Calculated properties

Ba2HfTiO6 (space group P4mm, #99) by evGW0 -> calculated energy band gap 4.85 eV; vs measured: BaHf0.5Ti0.5O3 (alloy, amorphous): optical gap 4.6 eV (film, spectroscopic ellipsometry)
SrMg7Zn4O12 (space group P3m1, #156) by r²SCANh -> net spin moment 0.00 μB/atom
ZnIn2GeN4 (space group I-42m) by r²SCANh -> calculated energy band gap 1.45 eV
Sr5Ga2As6 (space group Pbam), (110) surface by r2SCAN (remark: may be polar) -> surface formation energy 0.67 J m-2
(114) TiNb7 surface (space group I4/mmm, #139) by PBEsol -> surface formation energy 2.25 J m-2
Hg12Cd11TiO24 (space group C2/m, #12) by r2SCAN -> volume 16.2 Å³ per atom
SrHf7O15 (space group P-1) by r2SCAN -> modulus of elasticity in shear 78 GPa, modulus of elasticity in tension 202 GPa
InGa7As8 (space group F-43m) by HSE06 -> calculated electronic band gap Eg with SOC included 0.88 eV, crystal density 5.28 g cm⁻³, formation energy with respect to competing phases 13 meV per atom
(102) Cs2TeO4 surface (space group Pnma, #62) by r²SCAN+rVV10 -> surface formation energy 0.32 J m-2
CaY2Ge4O12 (space group P4/nbm, #125), Va(O)^0 center, oxygen-rich environment by HSE06 -> defect formation energy 3.65 eV
Ga2GeO5 (space group P-1, #2) by r2SCAN -> volume 10.6 Å³ per atom
CuGaSnS4 (space group I-4, #82) by r2SCAN -> crystal density 4.10 g cm⁻³, formation energy with respect to competing phases 32 meV per atom, crystal binding energy relative to isolated atoms 3.70 eV/atom
DyFe2Al2B (space group P4/mmm, #123) by r2SCAN -> bulk modulus B 108 GPa
Y4Sn2C (space group I4/mmm, #139) by r2SCAN -> crystal density 5.49 g cm⁻³, formation energy with respect to competing phases -13 meV per atom, crystal binding energy relative to isolated atoms 5.21 eV/atom, N(EF) 0.07 per eV per atom
rock-salt LaTe by r²SCAN+rVV10 -> bulk modulus B 61 GPa; vs measured: bulk modulus 60.6 GPa
MgZr2N (space group R-3m), (0001) surface by r2SCAN -> r2SCAN-calculated hydrogen adsorption energy ΔE_H -1.51 eV